- amorphous Si2N2O with 1.7 NH2, 3.4 OH and 3.4 NH per nm², etch step (*NH)2(*O)Si(OH) + H2O(g) + H2O(g) → (*NH)2Si(OH)2 + *OH + H2O(g) (H2O breaking the Si-O back bond, with a second H2O as the proton's relay), at the Si that starts bonded to O at 1.62, O at 1.66, N at 1.70 and N at 1.73 Å, whose 1.66 Å bond breaks, 1.18 nm² cell: RPBE//r2SCAN+rVV10 (remark: not checked against measurements; one patch of a glass that a learned potential made; one site of one small amorphous model; the surface is metastable, as it has a lower form) total adsorption energy of the two co-adsorbed reactants (negative for exothermic adsorption) -0.65 eV
- short-circuited RuO₂(100)/Hf₀.₅Zr₀.₅O₂(001)/RuO₂(100) capacitor with a polar Pca2_1 film and O-terminated electrodes, 8 cation planes thick, ordered alloy, rutile RuO2 strained to fit the film, abrupt single-domain model, polarization counted from cubic fluorite, with 1 O removed for each outermost cation at its top interface, polarized toward the top interface: PBEsol on r2SCAN+rVV10 geometries (remark: the same calculation in HSE06 missed its lab check; an electrode reconstructed) conduction-band offset from the electrode Fermi level (P away from the interface) 3.05 eV, Φn (P pointing toward the interface) 2.04 eV, hole SBH at the interface on the tail side of the polarization vector 1.01 eV, hole Schottky barrier height with polarization pointing toward the interface 2.01 eV
- cubic Ni₃Si (Pm-3m), point defect Cu_Ni: r²SCAN (remark: not checked against measurements) heat of solution of copper (references: bulk Cu and bulk Ni) 0.41 eV
- reaction HfCpNCl* + H* → HfCpN* + HCl* on Hf/N-terminated HfN(100): r2SCAN+rVV10//rev-vdW-DF2 (remark: the same calculation in rev-vdW-DF2 missed its lab check; only an estimate, as no saddle converged; a reactant or product has no intact minimum) activation barrier with respect to the separately adsorbed reactants 4.04 eV